Simulation summary

formula, space group, system, functional, remark, result, experimental value
aluminum nitride (AlN), F-43m, "intrinsic SF on (111), repeated every 50 Å", TASK on r2SCAN geometries, not checked against measurements, theoretical bandgap narrowing 0.202 eV; valence band edge shift with respect to the perfect crystal 0.167 eV; E_CBM − E_CBM(perfect crystal) -0.036 eV, -
gold (Au), Fm-3m, substitutional Pb on the Au site at the maximum of the generalized stacking fault energy (GSFE) curve for 1/6[11-2] slip on the (111) plane, RPBE on r2SCAN geometries, not checked against measurements, segregation energy at the site closest to the fault plane (negative = bound) -0.124 eV, -
amorphous SiO2 with 4.1 OH per 100 Å² of surface, -, "reaction O-H* + TiCl4 → O-TiCl3* + HCl at a full inhibitor layer of bis(dimethylamino)dimethylsilane (bound by SiMe2(NMe2)2 + H* → SiC4H12N* + C2H7N; 2.1 per nm²), less one molecule per cell,, 1.45 nm² cell, gas at 10 Pa", transition-state theory on optB88-vdW//r2SCAN+rVV10, not checked against measurements; a higher saddle may lie on the way; an unconfirmed saddle; one patch of a glass that a learned potential made; the reference layer relaxed to a lower form; the slab has a lower form; with estimated vibrations, "Arrhenius E_a of the reaction from the adsorbed state at 250 °C 0.47 eV; log k (base 10, k in s⁻¹) for the surface reaction from the adsorbed state at 250 °C 8.5; log k_b (base 10, backward reaction, s⁻¹) at 250 °C 11.2; log10 of the probability of reaction per gas-surface collision at 250 °C -3.5", -
polar Pca2₁ HfO2 containing Mg on 3.12% of cation sites together with compensating O-site vacancies on 1.56% of O sites, -, "(001) film at 0% biaxial strain, one quasi-random Hf31MgO63 cell, single domain, axis 1 the long one and 3 along the polarization as counted from fluorite", PBEsol, not checked against measurements, "effective d33 of a film clamped by its substrate, along the film normal -3.11 pm/V", -
gas-phase dissociative electron attachment e⁻ + GaBr3(py) → GaBr2(py)⁻ (as loosely held pieces) + Br, -, py: pyridine, r2SCAN-D4//ωB97X-D3(BJ), not checked against measurements, thermochemical threshold at 0 K 1.49 eV, -
Al in place of one Ru atom in the top plane of the Al/Ru-terminated RuAl(110) surface, -, -, rev-vdW-DF2, this method missed its lab check on pure metals, "ΔE_sub (Al from Al(s), Ru to Ru(s)) -0.99 eV; segregation energy E_seg with respect to the same type of site at a depth of 4.2 Å (negative if this site is favoured) -1.29 eV", -
a free-standing (-101) film of 8 cation layers cut from monoclinic (P21/c) Hf0.5Zr0.5O2, -, "Hf and Zr in alternate planes, at +3% biaxial strain, bare", r2SCAN+rVV10, not checked against measurements, average bond distance in metal layer 1 counting inward from the surface (mean of top and bottom) 2.048 Å; average bond distance in metal layer 2 counting inward from the surface (mean of top and bottom) 2.149 Å; average bond distance in metal layer 3 counting inward from the surface (mean of top and bottom) 2.181 Å; average bond distance in metal layer 4 counting inward from the surface (mean of top and bottom) 2.151 Å, -
"hydroxylated monoclinic HfO2(-111), with 2.3 terminal OH and 2.3 bridging OH per nm²", -, "band of the antisymmetric C-H stretch of CH3 bonded to C (2 modes per cell) at the reacting site after the step O-H* + ZnEt2 → O-ZnEt* + C2H6, 1.3 nm² cell", PBEsol, the product may have lower forms, average interatomic distance in the bonds that stretch 1.107 Å, -
a-InGaO (In:Ga = 1:1), -, "Ga atom (bonded to 4 O; 3.72 Å from the defect) at an O vacancy holding one H (charge +1; as H on metal; the missing O was bonded to 3 In and 1 Ga; nearest metals Ga at 1.8 Å, In at 2.3 Å, In at 2.4 Å, Ga at 3.2 Å and In at 3.3 Å)", HSE06 on r2SCAN geometries, such values missed their lab check; a learned potential made the glass, gallium-71 quadrupolar coupling C_Q 9.7 MHz, -
zinc-blende SiGe, -, "Pd_{i} diffusion, an ordered alloy, path: the lowest for long-range travel, charge 0", r2SCAN, not checked against measurements, "diffusion barrier 0.32 eV; activation volume for migration (positive when the barrier increases with pressure) -0.5 Å3; minimum ∂E_m/∂ε_biax over orientations, (001) plane, tensile strain positive 2 meV/%; dE_m/dε for in-plane biaxial strain, (001) plane (ε > 0 in tension, max. over orientations) 7 meV/%; minimum strain derivative of the migration barrier over orientations, uniaxial stress along [110] (tensile strain positive) -12 meV/%; maximum strain derivative of the migration barrier over orientations, uniaxial stress along [110] (tensile strain positive) 19 meV/%", -
RhF(ads) on B-precovered Rh(111) with an B areal density of 23.8 × 10^14 cm⁻², -, 1.01 nm² cell, RPBE//rev-vdW-DF2, the same calculation in rev-vdW-DF2 missed its lab check on clean surfaces; the surface itself rearranges; a bond is so stretched that an adsorbate may be little more than its pieces; the layer rearranges into a lower form than its reference; the layer has a lower arrangement that the search missed, "energy of formation from Rh(s), HF(g) and H2(g) -0.75 eV; coverage-induced change in adsorption energy from the clean surface (positive if weaker) -1.76 eV", -
H2 as a molecular interstitial in an amorphous InGaZnO4 matrix, -, mean over sites beside voids, r2SCAN, a learned potential made the glass; not checked against measurements, "lowest single-hop barrier for H2 dissociation into a metal-bound H and a hydroxyl in charge state 0 0.51 eV; barrier height of the easiest single hop of H2 to a new site, charge state 0 0.96 eV", -
hydroxylated wurtzite ZnO(0001) (5.6 bridging OH/nm²), -, "O atom (in C2H5O3Zn; bonded to 2 O) of the adsorbed product of the step O-ZnEt* + O3 → O-Zn(OOOEt)* (earlier: ZnEt2 binds at O-H and loses Et as C2H6), coverage 0.92 per nm²", PBEsol ΔSCF on r2SCAN+rVV10 geometries, "not checked against measurements; the slab has an unscreened polarization field; the product may have lower forms; less sure, as electrons probably drifted into a level that the hole pulls down", core-level O 1s binding-energy shift (relative to O bonded to 2 O in gaseous O3) -9.92 eV, -
InAs (F-43m) at a substitutional S doping level of 6.6×10²⁰ cm⁻³ (As-site dopant fraction x = 3.7%), -, "periodic array of neutral dopants, at the undoped r2SCAN+rVV10 lattice", r2SCAN, not checked against measurements, (E_F − E_CBM)_SOC − (E_F − E_CBM)_noSOC for the rigid-band pristine host with the same number of electrons -0.002 eV, -
H-passivated Si(100)-2×1 with each dimer atom bonded to one H, -, "(benzene)(1,3-cyclohexadiene)ruthenium adsorbed, 1.18 nm² cell, gas at 10 Pa", transition-state theory on ωB97M-V//r2SCAN+rVV10, not checked against measurements, "common logarithm of the fraction of sites occupied by the intact molecule at equilibrium at 250 °C, disregarding reactions -7.3", -
zirconium disilicide (ZrSi2), Cmcm, "(1 1 1) facet, outer planes as cut: Si/Zr/Zr/Si at depths of 0.0/0.1/0.9/1.0 Å, axes: 3.7 × 14.8 × 3.7 Å", optB88-vdW//rev-vdW-DF2, not checked against measurements, work function 4.1 eV, ZrSi2 (Cmcm): work function = 3.9 eV (approximate mid-value of reported values)
InAs (F-43m) at a substitutional C doping level of 6.6×10²⁰ cm⁻³ (As-site dopant fraction x = 3.7%), -, "periodic array of neutral dopants, at the undoped r2SCAN+rVV10 lattice, no spin-orbit coupling", r2SCAN, the same calculation in HSE06 missed its lab check, theoretical change in E_g with doping (host-like valence edge to host-like conduction edge) -0.113 eV, -
"amorphous multicomponent oxide with In, Ga and Zn cations in a mole ratio of 10:1:1", -, "O atom (neighbours In at 2.11 Å (which has 5 O), In at 2.23 Å (4 O), In at 2.25 Å (5 O), In at 2.34 Å (5 O); 2.09 Å from the defect) at an O vacancy (charge +2; the missing O was bonded to 4 In; nearest metals In at 2.1 Å, In at 2.3 Å, In at 2.7 Å, In at 2.9 Å and In at 3.2 Å), 1 eV broadening, energy scale calibrated to ZnO's measured peak", r2SCAN with a full core hole, such values missed their lab check; a learned potential made the glass, "O K-edge XANES onset energy at σ = 0.25 Mb 531.39 eV; intensity-weighted mean energy of the O K-edge absorption (528–548 eV) 538.19 eV; X-ray absorption peak energy E_p (O K edge, 1st of 3 peaks) 532.9 eV; O K-edge NEXAFS peak energy (2nd peak out of 3) 536.4 eV; photon energy at the 3rd of 3 O K-edge absorption maxima 538.0 eV", -
gas-phase dissociation GeMe3(OSiH3) → GeMe2(OSiH3) + CH3, -, -, r2SCAN-D4//ωB97X-D3(BJ), not checked against measurements, bond dissociation energy (BDE) at 0 K 3.16 eV, -
Cu(111) (clean surface), -, "reaction Ru(tmm)(CO)3 → Ru(tmm)(CO)2* + CO* (Ru(tmm)(CO)3 = tricarbonyl(trimethylenemethane)ruthenium) at a full inhibitor layer of pyridine (bound by pyridine → C5H4N* + ½ H2; 4.7 per nm²), 1.48 nm² cell, gas at 10 Pa", transition-state theory on rev-vdW-DF2//r2SCAN+rVV10, "not checked against measurements; a higher saddle may lie on the way; a surface atom is drawn up, over an unknown barrier; an unconfirmed saddle; with estimated vibrations", "Arrhenius E_a of the reaction from the adsorbed state at 250 °C 2.64 eV; log k (base 10, k in s⁻¹) for the surface reaction from the adsorbed state at 250 °C -12.4; log k_b (base 10, backward reaction, s⁻¹) at 250 °C 7.4; log10 of the gross forward rate per site in s⁻¹ at 250 °C, not corrected for the reverse reaction -22.8", -
amorphous In-Ga-Zn oxide (In:Ga:Zn = 2:1:2), -, "O atom (neighbours Ga at 1.89 Å (which has 5 O), Zn at 1.94 Å (4 O), Zn at 1.94 Å (4 O); 3.45 Å from the defect) at interstitial H (charge -1; as H on metal; nearest metals Zn at 1.6 Å, In at 2.1 Å, Zn at 2.5 Å, Ga at 2.5 Å and Zn at 3.2 Å)", r2SCAN, "not checked against measurements; a learned potential made the glass; usually not the lowest form at this charge; includes a lasting rearrangement of the glass; without the cell's charged background, about 0.2 eV higher per unit of positive charge; with the core hole its sign may differ", initial-state O 1s core-level binding energy shift relative to the O average in the defect-free film -0.22 eV; initial-state O 1s core-level binding energy shift relative to the same atom in the defect-free structure -0.42 eV, -
Si-N bond-breaking step in wet etching of hydrogen-rich nitride or polysilazane by water alone (cluster model SiH3-NHSiH3), -, "3 further explicit waters, in pure water, associative path", LC-ωPBE-D3(BJ)/SMD//B3LYP-D4, this method missed its lab check; ωB97M-V's Si-N barriers are far below those from measured etch rates, "effective activation Gibbs energy at 25 °C (maximum rise above the lowest preceding minimum, reactants included) 92.3 kJ mol⁻¹; log10 of the per-bond transition state theory rate in s⁻¹ at 25 °C in pure H2O -3.4", -
molybdenum phosphide (MoP), P-6m2, "neutral molybdenum-site vacancy, rich limits set by the pure elements or spontaneous vacancies, ignoring other compounds", r2SCAN, not checked against measurements, formation energy under Mo-rich conditions 2.31 eV; formation energy under P-rich conditions 0.90 eV, -
lone Mo adatom on an Ta-doped Mo(110) surface (1/4 of top-layer sites substituted), -, -, transition-state theory on PBEsol with r2SCAN+rVV10's prefactor, not checked against measurements; the added element's arrangement is assumed, hopping rate per path in the easiest direction at 25 °C 1.7e-07 s⁻¹; hopping rate per path in the easiest direction at 100 °C 0.0012 s⁻¹; hopping rate per path in the easiest direction at 250 °C 29 s⁻¹; hopping rate per path in the easiest direction at 400 °C 7700 s⁻¹, -
gaseous MoMe(CO)3, -, name: tricarbonyl(methyl)molybdenum, ωB97M-V without VV10//ωB97X-D3(BJ), not checked against measurements, "α_iso (static, electronic) 16.8 Å3", -
gas-phase dissociation GeH2Me → GeH2 + CH3, -, -, ωB97M-V//ωB97X-D3(BJ), not checked against measurements, bond dissociation energy (BDE) at 0 K 2.09 eV, -
aqueous NH3OH⁺, -, "singlet, protonated at O on N and amine N; ligand, in any protonation state: hydroxylamine", B3LYP-D4/C-PCM with no outer waters, -, maximum harmonic frequency ω_max 3694 cm-1, -
aqueous oxidation of the Si-Si bond of Si(SiH3)(CH3)(OH)-SiH3 (a cluster model of silicon with carbon) by peracetic acid, -, "3 further explicit waters, etchant at 1 mol/L, multistep oxidation", ωB97M-V/C-PCM//B3LYP-D4, this method missed its lab check, "Gibbs free energy of the reactant complex relative to the separated reactants at 25 °C 28.2 kJ mol⁻¹; first transition-state free energy referenced to the reactants at infinite separation (silicon–oxygen bond formation, 25 °C) 103.7 kJ mol⁻¹; ΔG(separated reactants → intermediate adduct) at 25 °C 55.7 kJ mol⁻¹; Gibbs energy at 25 °C of the second activated complex (formation of Si–O, scission of Si–Si and O–O, transfer of hydrogen) taking the separated reactants as zero 96.1 kJ mol⁻¹; relative free energy of the product complex (PC) at 25 °C, with the sum of the isolated reactants set to zero -522.8 kJ mol⁻¹", -
hydroxylated bixbyite Y2O3(111) with 3.1×10¹⁴ cm⁻² bridging OH groups, -, "reaction O-H* + HfCl4 → O-HfCl3* + HCl (first ligand exchange), 1.94 nm² cell", ωB97M-V//r2SCAN+rVV10, r2SCAN+rVV10 missed its lab check on barriers; a barrierless path may exist; a lower path may exist; other bonds change too; the saddle may be that of another motion, "reverse activation energy from the adsorbed products 0.03 eV; maximum uphill energy along the full pathway through desorption, from any state to any later one 2.05 eV", -
adsorbate-free Pt(111), -, "one impact of a neutral 6.8 eV Xe atom, incident at 45° from the normal, on a line that passes 1.69 Å from Pt at the top and 0.41 Å from Pt at the top, slab at 0 K, at the moment of the greatest force on the projectile", RPBE on r2SCAN geometries, "not checked against measurements; one trajectory, not a mean", potential energy with respect to the substrate at rest and the projectile at infinite separation 2.85 eV, -
amorphous Al2O3 with 7.2 OH per 100 Å² of surface, -, "reaction C4H12NOSi* + H2 → C4H13NOSi + H* at a full inhibitor layer of bis(dimethylamino)dimethylsilane (bound by SiMe2(NMe2)2 + H* → SiC4H12N* + C2H7N; 1.8 per nm²), 1.11 nm² cell", ωB97M-V//r2SCAN+rVV10, r2SCAN+rVV10 missed its lab check on layers' densities and losses; one patch of a glass that a learned potential made; the slab has a lower form, "final-state energy with products adsorbed, relative to reactants at infinite separation 1.69 eV; ΔE, separated reactants → separated products 2.36 eV; energy required to desorb the gaseous product 0.67 eV", -
the gas-phase dissociative electron attachment e⁻ + GeCl2(NMe3) → GeCl(NMe3)⁻ (as loosely held pieces) + Cl, -, -, PBE0-D3(BJ)//ωB97X-D3(BJ), not checked against measurements, thermochemical threshold at 0 K 3.68 eV, -